Calculated properties

r2SCAN+rVV10 run on lithium- and silicon-codoped wurtzite AlN, with 4.17% and 8.33% of cation sites occupied, respectively, stress-free, one Al₄₂Si₄Li₂N₄₈ SQS, most favourable unconstrained ferroelectric reversal path identified in a cell of 48 f.u. (remark: not checked against measurements) finished: switching barrier = 85.4 meV per formula unit
DFT (LDA) run on magnesium- and tin-codoped wurtzite AlN, with 16.7% and 16.7% of cation sites occupied, respectively, stress-free, one Al₃₂Mg₈Sn₈N₄₈ SQS, most favourable unconstrained ferroelectric reversal path identified in a cell of 48 f.u. (remark: not checked against measurements) finished: switching barrier = 73.8 meV per formula unit
r2SCAN+rVV10 run on polar orthorhombic (Pca21) HfO2 with Ti on 6.25% of the cation sites, (001) film at +2% biaxial strain, one quasi-random Hf30Ti2O64 cell, uniform polarization reversal with the polar and spacer layers swapping roles (remark: not checked against measurements; the path passes a structure below both polar states; probably an upper bound) finished: switching barrier = 9.9 meV per formula unit
DFT (r2SCAN) run on polar Pca2₁ phase of ZrO₂ with 3.12 cat.% Mg and 6.25 cat.% Ta, unstressed, a single quasi-random Zr₂₉Ta₂MgO₆₄ supercell, uniform P reversal in which polar and spacer layers trade places (remark: not checked against measurements; another path to the same state is lower) finished: switching barrier = 61.7 meV per formula unit
HSE06 on r2SCAN+rVV10 geometries run on HfO₂:La (Pca2₁, 12.5% cation-site substitution, 3.12% of O sites vacant for charge balance), (111) film under 0% biaxial strain, one quasirandom Hf₂₈La₄O₆₂ supercell, lowest of the unconstrained polarization-reversal paths found, 32 f.u. reversed (remark: not checked against measurements) finished: switching barrier = 95.3 meV per formula unit
HSE06 on r2SCAN+rVV10 geometries run on polar orthorhombic (Pca21) ZrO2 with Er on 6.25% of the cation sites and compensating vacancies on 1.56% of the O sites, (001) film at 0% biaxial strain, one quasi-random Zr30Er2O63 cell, uniform polarization reversal with oxygen crossing the cation planes, through Pbcm (remark: not checked against measurements) finished: switching barrier = 168.2 meV per formula unit
HSE06 on r2SCAN+rVV10 geometries run on magnesium- and hafnium-codoped wurtzite AlN, with 8.33% and 8.33% of cation sites occupied, respectively, (0001) film under +1% biaxial strain, one quasirandom Al₄₀Mg₄Hf₄N₄₈ supercell, lowest of the unconstrained polarization-reversal paths found, 48 f.u. reversed (remark: not checked against measurements) finished: switching barrier = 74.1 meV per formula unit
r2SCAN+rVV10 run on wurtzite ZnO with Sc on 12.5% of the cation sites and compensating vacancies on 6.25% of the cation sites, stress-free, one quasi-random Zn39Sc6O48 cell, lowest unconstrained path found for polarization reversal in 48 formula units (remark: not checked against measurements) finished: switching barrier = 31.7 meV per formula unit
HSE06 on r2SCAN+rVV10 geometries run on Hf₀.₅Zr₀.₅O₂:Ti (Pca2₁, Ti on 12.5% of cation sites), (111) film under 0% biaxial strain, one quasirandom Hf₁₄Zr₁₄Ti₄O₆₄ supercell, lowest of the unconstrained polarization-reversal paths found, 32 f.u. reversed (remark: not checked against measurements; may be too low) finished: switching barrier = 19.6 meV per formula unit
r2SCAN+rVV10 run on polar orthorhombic (Pca21) ZrO2 with Y on 3.12% of the cation sites, Gd on 3.12% of the cation sites and compensating vacancies on 1.56% of the O sites, stress-free, one quasi-random Zr30YGdO63 cell, uniform polarization reversal with oxygen crossing the cation planes, through Pbcm (remark: not checked against measurements) finished: switching barrier = 130.6 meV per formula unit, energy of the reversed state relative to the start, with the dopants left in place = 2.6 meV per formula unit, spontaneous polarization (half the charge switched along c) = 66.4 μC/cm²
DFT (LDA) run on ZrO₂:Ti (Pca2₁, Ti on 12.5% of cation sites), (001) film under +2% biaxial strain, one quasirandom Zr₂₈Ti₄O₆₄ supercell, lowest of the unconstrained polarization-reversal paths found, 32 f.u. reversed (remark: not checked against measurements; the path passes a structure below both polar states; its saddle is one of uniform reversal) finished: switching barrier = 1.6 meV per formula unit
r2SCAN+rVV10 run on zinc- and zirconium-codoped wurtzite AlN, with 8.33% and 8.33% of cation sites occupied, respectively, (0001) film under -3% biaxial strain, one quasirandom Al₄₀Zn₄Zr₄N₄₈ supercell, lowest of the unconstrained polarization-reversal paths found, 48 f.u. reversed (remark: not checked against measurements) finished: switching barrier = 96.9 meV per formula unit
DFT (r2SCAN) run on wz-GaN with a cation-site Fe concentration of 8.33%, fully relaxed, one Ga₄₄Fe₄N₄₈ SQS, uniform switching through the layered hexagonal (P6_3/mmc) structure (remark: not checked against measurements; an electronic state is unsure) finished: switching barrier = 455.6 meV per formula unit, energy of the reversed state relative to the start, with the dopants left in place = 0.0 meV per formula unit
r2SCAN+rVV10 run on polar orthorhombic (Pca21) HfO2 with Ba on 6.25% of the cation sites and compensating vacancies on 3.12% of the O sites, (111) film at 0% biaxial strain, one quasi-random Hf30Ba2O62 cell, lowest unconstrained path found for polarization reversal in 32 formula units (remark: not checked against measurements) finished: switching barrier = 25.0 meV per formula unit
HSE06 on r2SCAN+rVV10 geometries run on polar Pca2₁ phase of HfO₂ with 6.25 cat.% Sr and 12.5 cat.% Ta, cell relaxed to zero stress, single Hf₂₆Ta₄Sr₂O₆₄ SQS, all units switched together through Pbcm, oxygen penetrating the cation planes (remark: not checked against measurements) finished: switching barrier = 176.7 meV per formula unit
DFT (LDA) run on wurtzite AlN with Ca on 8.33% of the cation sites and Hf on 8.33% of the cation sites, (0001) film at +2% biaxial strain, one quasi-random Al40Ca4Hf4N48 cell, uniform polarization reversal through the layered hexagonal structure (remark: not checked against measurements) finished: switching barrier = 196.1 meV per formula unit, energy of the reversed state relative to the start, with the dopants left in place = 11.2 meV per formula unit, spontaneous polarization (half the charge switched along c) = 110.7 μC/cm²